Calculated properties

Formula, System, Method, Remark, Result
gaseous Rh(C4H6)⁻, "singlet, anion of: (butadiene)rhodium", ωB97X-D3(BJ), a ground state's spin is unsure, shortest Rh-C distance (center to ligand) 1.987 Å; longest Rh-C distance (center to ligand) 2.252 Å
gaseous RhCp(CO)(N2), -, PBE0-D3(BJ), -, shortest Rh-C distance (centre to ligand) 1.838 Å; longest Rh-C distance (centre to ligand) 2.286 Å; Rh-N distance (centre to ligand) 1.937 Å; intrinsic atomic orbital charge on the central Rh 0.53 e; Bader charge on the central Rh 0.52 e
gaseous Rh(C4H6), name: (butadiene)rhodium, ωB97X-D3(BJ), -, shortest Rh-C distance (center to ligand) 2.096 Å; longest Rh-C distance (center to ligand) 2.214 Å
gaseous RhCp(CO)(NMe3)⁻, "doublet, anion of: carbonyl(cyclopentadienyl)(trimethylamine)rhodium", ωB97X-D3(BJ), -, shortest Rh-C distance (center to ligand) 1.799 Å; longest Rh-C distance (center to ligand) 2.602 Å; Rh-N distance 2.610 Å; C-Rh-Cp angle 151 degrees; C-Rh-N angle 94 degrees; Cp-Rh-N angle 115 degrees
gaseous RhCp(SMe2)⁺, "doublet, cation of: (cyclopentadienyl)(dimethyl sulfide)rhodium", ωB97X-D3(BJ), -, shortest Rh-C distance (center to ligand) 2.132 Å; longest Rh-C distance (center to ligand) 2.241 Å; Rh-S distance 2.328 Å; Cp-Rh-S angle 131 degrees
gaseous RhCp(C2H4)(CO), -, PBE0-D3(BJ), -, shortest Rh-C distance (centre to ligand) 1.825 Å; longest Rh-C distance (centre to ligand) 2.285 Å; intrinsic atomic orbital charge on the central Rh 0.66 e; Bader charge on the central Rh 0.49 e
gaseous Rh(CO)3(NO)⁺, "doublet, cation of: tricarbonyl(nitrosyl)rhodium", ωB97X-D3(BJ), -, shortest Rh-C distance (center to ligand) 1.919 Å; longest Rh-C distance (center to ligand) 1.981 Å; Rh-N distance 2.059 Å; smallest C-Rh-C angle 89 degrees; largest C-Rh-C angle 177 degrees; smallest C-Rh-N angle 91 degrees
gaseous Rh(EtCp)⁻, "quartet, anion of: (ethylcyclopentadienyl)rhodium", ωB97X-D3(BJ), -, shortest Rh-C distance (center to ligand) 2.315 Å; longest Rh-C distance (center to ligand) 2.331 Å
gaseous RhCp(CO)(PMe3), -, PBE0-D3(BJ), -, shortest Rh-C distance (centre to ligand) 1.810 Å; longest Rh-C distance (centre to ligand) 2.301 Å; Rh-P distance (centre to ligand) 2.219 Å; intrinsic atomic orbital charge on the central Rh 0.35 e; Bader charge on the central Rh 0.23 e
gaseous Rh(allyl)(CO)⁺, "doublet, cation of: (allyl)(carbonyl)rhodium", ωB97X-D3(BJ), -, shortest Rh-C distance (center to ligand) 2.000 Å; longest Rh-C distance (center to ligand) 2.223 Å; C-Rh-allyl angle 136 degrees
gaseous Rh(EtCp)(chd), "chd: 1,3-cyclohexadiene", PBE0-D3(BJ), -, shortest Rh-C distance (centre to ligand) 2.088 Å; longest Rh-C distance (centre to ligand) 2.269 Å; intrinsic atomic orbital charge on the central Rh 0.69 e; Bader charge on the central Rh 0.47 e
gaseous Rh(MeCp)(CO)2⁺, "doublet, cation of: dicarbonyl(methylcyclopentadienyl)rhodium", ωB97X-D3(BJ), -, shortest Rh-C distance (center to ligand) 1.959 Å; longest Rh-C distance (center to ligand) 2.260 Å; C-Rh-C angle 96 degrees; C-Rh-MeCp angle 130 degrees
gaseous RhCp(PMe3)⁻, "doublet, anion of: (cyclopentadienyl)(trimethylphosphine)rhodium", ωB97X-D3(BJ), -, shortest Rh-C distance (center to ligand) 2.339 Å; longest Rh-C distance (center to ligand) 2.384 Å; Rh-P distance 2.137 Å; Cp-Rh-P angle 149 degrees
gaseous RhCp(C2Me2)⁺, "doublet, cation of: (2-butyne)(cyclopentadienyl)rhodium", ωB97X-D3(BJ), -, shortest Rh-C distance (center to ligand) 2.042 Å; longest Rh-C distance (center to ligand) 2.233 Å; C2Me2-Rh-Cp angle 153 degrees
gaseous RhCp(CO)(N2)⁺, "doublet, cation of: carbonyl(cyclopentadienyl)(dinitrogen)rhodium", ωB97X-D3(BJ), -, shortest Rh-C distance (center to ligand) 1.963 Å; longest Rh-C distance (center to ligand) 2.241 Å; Rh-N distance (center to ligand) 2.090 Å; C-Rh-Cp angle 129 degrees; C-Rh-N angle 97 degrees; Cp-Rh-N angle 132 degrees
gaseous Rh(MeCp)(C2H4)⁻, "doublet, anion of: (ethylene)(methylcyclopentadienyl)rhodium", ωB97X-D3(BJ), -, shortest Rh-C distance (center to ligand) 2.068 Å; longest Rh-C distance (center to ligand) 2.325 Å; C2H4-Rh-MeCp angle 160 degrees
gaseous RhCp(SMe2)⁻, "doublet, anion of: (cyclopentadienyl)(dimethyl sulfide)rhodium", ωB97X-D3(BJ), -, shortest Rh-C distance (center to ligand) 2.289 Å; longest Rh-C distance (center to ligand) 2.383 Å; Rh-S distance 2.154 Å; Cp-Rh-S angle 159 degrees
gaseous Rh(MeCp)(C2H4)⁺, "doublet, cation of: (ethylene)(methylcyclopentadienyl)rhodium", ωB97X-D3(BJ), -, shortest Rh-C distance (center to ligand) 2.124 Å; longest Rh-C distance (center to ligand) 2.244 Å; C2H4-Rh-MeCp angle 135 degrees
gaseous RhCp(C4H6), name: (butadiene)(cyclopentadienyl)rhodium, ωB97X-D3(BJ), -, shortest Rh-C distance (center to ligand) 2.090 Å; longest Rh-C distance (center to ligand) 2.272 Å; C4H6-Rh-Cp angle 175 degrees
gaseous RhCp(py), name: (cyclopentadienyl)(pyridine)rhodium, ωB97X-D3(BJ), -, shortest Rh-C distance (center to ligand) 2.206 Å; longest Rh-C distance (center to ligand) 2.296 Å; Rh-N distance 2.963 Å; Cp-Rh-N angle 141 degrees
gaseous RhH(CO)4, -, PBE0-D3(BJ), -, shortest Rh-C distance (centre to ligand) 1.938 Å; longest Rh-C distance (centre to ligand) 1.959 Å; Rh-H distance (centre to ligand) 1.581 Å; intrinsic atomic orbital charge on the central Rh 0.60 e; Bader charge on the central Rh 0.47 e
gaseous RhCp(CO)(PMe3)⁺, "doublet, cation of: carbonyl(cyclopentadienyl)(trimethylphosphine)rhodium", ωB97X-D3(BJ), -, shortest Rh-C distance (center to ligand) 1.911 Å; longest Rh-C distance (center to ligand) 2.264 Å; Rh-P distance 2.289 Å; C-Rh-Cp angle 132 degrees; C-Rh-P angle 92 degrees; Cp-Rh-P angle 130 degrees
gaseous Rh(C5Me5)(C2H4)⁺, "doublet, cation of: (ethylene)(pentamethylcyclopentadienyl)rhodium", ωB97X-D3(BJ), -, shortest Rh-C distance (center to ligand) 2.130 Å; longest Rh-C distance (center to ligand) 2.229 Å; C2H4-Rh-C5Me5 angle 138 degrees
Rh(111) under a methylated silica monolayer that faces it with 4 methyl groups per Si8O12 cell, a model of a low-k dielectric, r2SCAN+rVV10, an idealized interface, shortest Rh-C distance 3.08 Å; shortest Rh-H distance 2.49 Å; shortest Rh-O distance 4.88 Å; shortest Rh-Si distance 4.81 Å; work function including the monolayer's own dipole 4.34 eV; Bader charge of the monolayer per cell -0.05 e